Ni5LaP3 in No. 63, r2SCAN-relaxed structure, a < c < b by r2SCAN + SOC => G/A (ballistic) across (111) 0.452 ×10¹⁵ S/m²
FeScB4 in No. 55, structure optimized with r2SCAN, axes chosen so that b > a > c by PBEsol => G/A (ballistic) across (001) 0.347 ×10¹⁵ S/m², G/A (ballistic) across (100) 0.340 ×10¹⁵ S/m², G/A (ballistic) across (010) 0.369 ×10¹⁵ S/m², G/A (ballistic) across (110) 0.342 ×10¹⁵ S/m², G/A (ballistic) across (101) 0.350 ×10¹⁵ S/m², G/A (ballistic) across (011) 0.348 ×10¹⁵ S/m²
La3Ni2B2N3 in I4/mmm, r2SCAN structure by r2SCAN => G/A (ballistic) across (001) 0.292 ×10¹⁵ S/m², G/A (ballistic) across (100) 0.601 ×10¹⁵ S/m², G/A (ballistic) across (110) 0.586 ×10¹⁵ S/m², G/A (ballistic) across (101) 0.592 ×10¹⁵ S/m², G/A (ballistic) across (111) 0.582 ×10¹⁵ S/m²
ZrPtGa in P-62m, r2SCAN structure by r2SCAN + SOC => G/A (ballistic) across (0001) 0.528 ×10¹⁵ S/m², G/A (ballistic) across (10-10) 0.0557 ×10¹⁵ S/m², G/A (ballistic) across (11-20) 0.0555 ×10¹⁵ S/m², G/A (ballistic) across (10-11) 0.456 ×10¹⁵ S/m²
Sn5Rh3Y2 in No. 36, r2SCAN-relaxed structure, a < c < b by HSE06 => G/A (ballistic) across (111) 0.473 ×10¹⁵ S/m²
AlAuY in No. 62, after r2SCAN structural relaxation, unit cell with b < a < c by r2SCAN => G/A (ballistic) across (001) 0.327 ×10¹⁵ S/m², G/A (ballistic) across (100) 0.321 ×10¹⁵ S/m², G/A (ballistic) across (010) 0.555 ×10¹⁵ S/m², G/A (ballistic) across (110) 0.496 ×10¹⁵ S/m², G/A (ballistic) across (101) 0.329 ×10¹⁵ S/m², G/A (ballistic) across (011) 0.519 ×10¹⁵ S/m²
IrY3 in No. 62, structure optimized with r2SCAN, axes chosen so that b > a > c by HSE06 => G/A (ballistic) across (111) 0.226 ×10¹⁵ S/m²
C40 niobium disilicide by r2SCAN (remark: not checked against measurements) => G/A (ballistic) across (0001) 0.348 ×10¹⁵ S/m², G/A (ballistic) across (10-10) 0.353 ×10¹⁵ S/m², G/A (ballistic) across (11-20) 0.364 ×10¹⁵ S/m², G/A (ballistic) across (10-11) 0.379 ×10¹⁵ S/m², orientation-averaged ballistic conductance per unit area 0.372 ×10¹⁵ S/m²